1. Sn_2 on the Ru(0001) surface with θ_H = 1 ML in fcc hollows: r2SCAN+rVV10 (remark: this method missed its lab check; reactions weren't searched for, so a lower one may exist) energy of the configuration with broken surface bonds relative to the lowest-energy intact one 0.27 eV
2. 6-atom iron cluster adsorbed on the α-cristobalite SiO2(101) surface bearing 2.4 trimethylsiloxy and 2.4 OH groups per nm²: r2SCAN+rVV10 (remark: this method missed its lab check; reactions weren't searched for, so a lower one may exist) energy of the configuration with broken surface bonds relative to the lowest-energy intact one -2.78 eV
3. cluster of 6 Re atoms on a single layer of 1T-HfS2: r2SCAN+rVV10 (remark: this method missed its lab check; reactions weren't searched for, so a lower one may exist) energy of the configuration with broken surface bonds relative to the lowest-energy intact one -1.08 eV
4. 5-atom Al cluster on TiN(111) terminated by a complete NH layer at the positions of the next N layer: r2SCAN+rVV10 (remark: an idealized termination; this method missed its lab check; reactions weren't searched for, so a lower one may exist) energy of the configuration with broken surface bonds relative to the lowest-energy intact one -2.66 eV
5. adsorbed niobium cluster of 5 atoms on clean distorted cubic TaN(100): PBEsol (remark: a soft, vacancy-free slab, unlike the real crystal; the same calculation in r2SCAN+rVV10 missed its lab check; reactions weren't searched for, so a lower one may exist) energy of the configuration with broken surface bonds relative to the lowest-energy intact one -0.48 eV
6. Ta_6 cluster on β-Si3N4(10-10) with 4.5 NH2 and 4.5 NH groups per nm²: r2SCAN+rVV10 (remark: this method missed its lab check; reactions weren't searched for, so a lower one may exist) energy of the configuration with broken surface bonds relative to the lowest-energy intact one -2.58 eV
7. Pd_3 cluster on the bare buckled-dimer Si(100) surface in its p(2×2) cell: r2SCAN+rVV10 (remark: this method missed its lab check; reactions weren't searched for, so a lower one may exist) energy of the configuration with broken surface bonds relative to the lowest-energy intact one -0.70 eV
8. 3-atom Nb cluster on hydroxylated α-Al2O3(0001), with 15.3 bridging OH per nm²: r2SCAN+rVV10 (remark: this method missed its lab check; reactions weren't searched for, so a lower one may exist) energy of the configuration with broken surface bonds relative to the lowest-energy intact one -2.21 eV